Simulation summary

* elementary step HCOOH* + F* ⟶ HCOO* + HF* on F-precovered Mo(321) at 10.8 F per nm², 1.11 nm² of surface per periodic cell: rev-vdW-DF2 length of the breaking O-H bond in the transition state 1.15 Å, hydrogen-fluorine distance in the activated complex (bond being formed) 1.25 Å, transition-state imaginary-mode wavenumber with immobile slab atoms, sign dropped 386 cm⁻¹, Bader charge on the adsorbate in the transition state (net) -1.04 e, E_ZPE(TS) − E_ZPE(IS) -0.14 eV
* reaction H2O* + O* → 2 OH* on Si-terminated Mo3Si(110) precovered with 11.8 O per nm², 1.35 nm² of surface per periodic cell: rev-vdW-DF2 (remark: the layer has a lower arrangement that the search missed; the surface itself rearranges; the layer rearranges into a higher form than its reference, and a lower one may exist) length of the breaking O-H bond in the transition state 1.19 Å, hydrogen-oxygen distance in the activated complex (bond being formed) 1.24 Å, transition-state imaginary-mode wavenumber with immobile slab atoms, sign dropped 355 cm⁻¹, Bader charge on the adsorbate in the transition state (net) -1.47 e
* the reaction CH3OH* + O* → CH3O* + OH* on Ru(10-15) precovered with 8.9 O per nm², 1.35 nm² cell: rev-vdW-DF2 (remark: the layer rearranges into a higher form than its reference, and a lower one may exist; the search may have missed a lower arrangement of the layer) length of the breaking O-H bond in the transition state 1.32 Å, hydrogen-oxygen distance in the activated complex (bond being formed) 1.13 Å, transition-state imaginary-mode wavenumber with immobile slab atoms, sign dropped 455 cm⁻¹, Bader charge on the adsorbate in the transition state (net) -0.78 e